Calculated properties

With DD-PBE0 on HSE06 geometries, we obtain for F on O's site next to F on O's site in monoclinic ZrO2 (space group P21/c) (charge +1, spin 1/2, on the O site with 3 Zr at a mean 2.09 Å and the O site with 3 Zr at a mean 2.09 Å, about C1 symmetry, nucleus: Zr with 7 O at 2.05 to 2.25 Å, 3.34 Å from the atom with the most spin) (remark: hardly checked against measurements for such a metal; much of the isotropic part may be the PAW potential's error; the isotropic part is numerically unsure by about 3 MHz; the orbital term is left out, and may be large; the isotropic part lacks core polarization) an isotropic hyperfine parameter a for zirconium-91 of -6.66 MHz.